Crystal	Space group	Case	Theory	Remark	Result
cubic AlIr	Pm-3m, no. 221	freestanding 2.33-nm-thick (110)-oriented thin film, 11-layer slab at 300 K, current in the [1-10] direction	DFT (r2SCAN)	not checked against measurements	ballistic conductance per unit width G/W 7.67 G₀/nm; Sharvin conductance per unit cross section G$_{Sh}$/A 0.255 ×10¹⁵ S/m²; ballistic conductance per unit area relative to bulk 0.834; electrical conductivity normalized to the bulk value for the same constant relaxation time 0.696
Cu	Fm-3m	H-O pair (interstitial H and interstitial O), 108-site supercell	DFT (r2SCAN)	not checked against measurements	binding energy E$_{b}$ in the most energetically favorable arrangement identified (positive values indicate attraction) 0.043 eV
an isolated pair of neutral Rh and Pt atoms	-	lowest electronic state found, head-on collision, by centre-of-mass energy	scalar-relativistic MP2	not checked against measurements; lacks spin-orbit coupling, which matters here	distance of closest approach at 1 eV 1.800 Å; distance of closest approach at 3 eV 1.734 Å; distance of closest approach at 10 eV 1.609 Å; distance of closest approach at 30 eV 1.431 Å; distance of closest approach at 100 eV 1.192 Å
low-density amorphous structure of InGaZnO$_{4}$ at 5.24 grams per cubic centimetre	-	Ga atom (bonded to 4 O; 3.90 Å from the defect) at an O vacancy (charge +2; the missing O was bonded to 2 In and 1 Zn; nearest metals In at 2.0 Å, In at 2.1 Å, Zn at 2.3 Å, Ga at 3.1 Å and Zn at 3.2 Å)	DFT (r2SCAN)	such values missed their lab check; a learned potential made the glass; includes a lasting rearrangement of the glass	gallium-71 quadrupolar coupling C_Q 24.6 MHz; η (EFG) 0.52
cubic titanium(III) nitride	Fm-3m, no. 225	substitutional zinc on the titanium site	optB86b-vdW on r²SCAN geometries	not checked against measurements	heat of solution of zinc (references: bulk Zn and bulk Ti) 4.16 eV
BPSG (Si$_{28}$B$_{6}$P$_{4}$O$_{75}$ model, Si:B:P = 14:3:2)	-	one N2 molecule, at the bottleneck of one simulation cell, in a ring of 7 Si, 1 B, 3 P and 11 O atoms, centered 2.39 Å from the nearest atom of the unperturbed glass, shortest contact N–O 2.58 Å	rev-vdW-DF2 on r²SCAN+rVV10 geometries	not checked against measurements; the glass is a bond-switching model	permeation barrier (highest point on the lowest-barrier path through the glass, relative to the free gas) 0.59 eV; overall diffusion barrier along the optimal minimum-energy path (MEP) through the glass, referenced to the lowest-energy site 0.81 eV
SiCl$_{2}$ adsorbate on a bare silicon (100) substrate, p(2×2) buckled-dimer surface	-	coverage 0.85 per nm², reacted: split into SiCl (on Si) and Cl (on Si), 1 Si-Cl bond opened	ωB97M-V//r²SCAN+rVV10	the same calculation in r2SCAN+rVV10 missed its lab check; other products may be lower	E$_{ads}$ for reactive adsorption from the gas phase (negative if exothermic) -2.70 eV
binding of F⁻ to [TiF$_{5}$(H$_{2}$O)]⁻ in water to give [TiF$_{6}$]²⁻ and H$_{2}$O	-	-	r²SCAN-D4/SMD//B3LYP-D4 with no outer waters	the same calculation in ωB97M-V/SMD missed its lab check; the method's mean absolute error on like measurements is 8.8 log units	log stability constant (log₁₀ K) at 25 °C 15.7
H-terminated GaN(0001)	-	reaction H* + H* → H2(g) (recombinative desorption) at two neighbouring top atoms (In-H and Ga-H), 3/4 ML H, 1.05 nm² supercell	r²SCAN+rVV10	not checked against measurements	net reaction energy to the desorbed, separated products 1.60 eV; energy of reaction to the adsorbed products (desorption not included) 1.39 eV; product desorption energy 0.21 eV
monoclinic HfO2	P21/c	Se on O's site, on the O site with 4 Hf neighbours at a mean 2.20 Å, net spin 1 μB at charge +5 and 0 μB at charge +4	DD-r²SCAN	it has rearranged away from the named sites; one charge is never the lowest (negative U); an unsure charge correction; the host itself traps this carrier about as well	(4+/5+) charge transition level above the VBM 0.43 eV; (4+/5+) charge transition level below the CBM 6.15 eV
Tl_i in amorphous SiO$_{2}$	-	energetically preferred site of each cell, arithmetic mean over cells	DFT (r2SCAN)	not checked against measurements; a learned potential made the glass	(0/+) charge transition level above the VBM 5.09 eV
loss of H⁻ from gaseous ReH$_{2}$⁻ to give ReH	-	-	ωB97M-V//ωB97X-D3(BJ)	not checked against measurements	D(0 K) 3.27 eV
Lu4Ru7Ge6	Im-3m	r2SCAN structure	DFT (r2SCAN)	-	areal ballistic conductance for transport normal to the (001) plane 0.297 ×10¹⁵ S/m²; areal ballistic conductance for transport normal to the (110) plane 0.302 ×10¹⁵ S/m²; areal ballistic conductance for transport normal to the (111) plane 0.304 ×10¹⁵ S/m²
gas-phase dissociative ionization e⁻ + InH2(NEt2) → InH(NEt2)⁺ + H + 2 e⁻	-	-	B2GP-PLYP-D3(BJ)//ωB97X-D3(BJ)	not checked against measurements	thermochemical onset at 0 K 8.90 eV
β-Si$_{3}$N$_{4}$ (0001) surface without adsorbates	-	surface Si atom (bonded to 3 N, and to N of the adsorbate; 0.2 Å below the adsorbate-free surface's top heavy atom) beside intact adsorbed HNMe2, coverage = 0.67/nm2	HSE06 ΔSCF on r²SCAN+rVV10 geometries	its lab check passed, but had no case like this; the surface is metastable, as it has a lower form	BE(Si 2p3/2) relative to E$_{vac}$ of the surface prior to adsorption (single-line experimental calibration) 106.90 eV; XPS chemical shift of Si 2p3/2 from the substrate component 0.09 eV
isolated neutral Xe–Xe atom pair	-	energetically lowest electronic state obtained	scalar-relativistic r²SCAN	-	energy of the next electron configuration found above the lowest at 1.2 Å separation 0.57 eV; energy of the next electron configuration found above the lowest at 1.3 Å separation 0.46 eV; energy of the next electron configuration found above the lowest at 1.4 Å separation 0.03 eV; energy of the next electron configuration found above the lowest at 1.5 Å separation 0.54 eV; energy of the next electron configuration found above the lowest at 1.6 Å separation 0.37 eV; energy of the next electron configuration found above the lowest at 1.8 Å separation 0.33 eV